Ba3Sc2O5Br2 (#139) by HSE06+D3 => calculated least direct gap 5.44 eV, density 5.61 g/cm³, energy above competing phases -13 meV/atom
CuMg14HgO16 (#47) by r2SCAN+U => volume 9.7 Å³ per atom
Gd2ZrO5 (Cmcm) by HSE06 (remark: without scattering by spins) => lattice thermal conductivity along a at 300 K by the Boltzmann equation in HSE06 9.99 W/(m K), lattice thermal conductivity along b at 300 K by the Boltzmann equation in HSE06 7.04 W/(m K), lattice thermal conductivity along c at 300 K by the Boltzmann equation in HSE06 11.35 W/(m K), mean lattice thermal conductivity with one isotope of each element at 300 K by the Boltzmann equation in HSE06 9.52 W/(m K), lattice thermal conductivity in its best direction at 300 K by the Boltzmann equation in HSE06 11.35 W/(m K)
Mg2Pd3In3 (R-3m) by r2SCAN => net moment 0.00 μB per atom
CsRbSnS3 (#12) by r2SCAN+rVV10 => net moment 0.00 μB per atom
MnCoAl2 (110) surface (#123) by r2SCAN => work function 4.72 eV
SrSnS3 (Pnma) by AMSET without the carriers' screening of phonons (r2SCAN's bands fitted to HSE06's, with spin-orbit coupling) => mobility of holes at 900 K by AMSET 3 cm²/(V s), peak power factor with holes at 900 K by AMSET 6.1 μW/(cm K²), Seebeck coefficient with 10¹⁹ holes per cm³ at 900 K by AMSET 512 μV/K, peak figure of merit with holes at 900 K for an assumed lattice 0.46, mobility of holes at 900 K by AMSET along the second-best axis 4 cm²/(V s), rate at which polar phonons scatter holes in the pure crystal at 900 K 553.6 per ps
GeSi2O6 (C2), temperature: 300 by r2SCAN => lattice thermal conductivity in its best direction at 300 K by the Boltzmann equation in r2SCAN 8.94 W/(m K), mean lattice thermal conductivity with one isotope of each element at 300 K by the Boltzmann equation in r2SCAN 6.39 W/(m K), share of the heat-carrying phonons' scattering that is by four-phonon collisions at 300 K by the Boltzmann equation in r2SCAN 30.9 %, free path beyond which half of the heat is carried at 300 K by the Boltzmann equation in r2SCAN 23.0 nm, lattice thermal conductivity along a at 300 K by the Boltzmann equation in r2SCAN 4.59 W/(m K), lattice thermal conductivity along b at 300 K by the Boltzmann equation in r2SCAN 5.52 W/(m K)
SiAs4Se8 (#5) by r2SCAN+rVV10 => density 3.35 g/cm³, energy above competing phases 86 meV/atom, cohesive energy 3.11 eV/atom
Zr3C2Bi (#194) by r2SCAN+rVV10 => density 8.39 g/cm³, energy above competing phases -16 meV/atom, cohesive energy 6.85 eV/atom, states at Fermi level 0.31 per eV per atom
Ba3Nb4O12 (#229) by r2SCAN, for the best-conducting or the mean polarisation => energy of the lowest plasmon for the best-conducting or the mean polarisation 1.75 eV
BaBeSiO4 (#8) by r2SCAN => net moment 0.00 μB per atom